Computed values

DFT (LDA) gives zinc-blende InP (F-43m) an electron effective mass of 0.03 electron masses. Experimentally, it has an electron mass of 0.077 m_e (conductivity). DFT-PBEsol predicts that antifluorite sodium monosulfide (Fm-3m, No. 225) (under an applied pressure of 2 GPa) has an electron effective mass of 0.28 electron masses.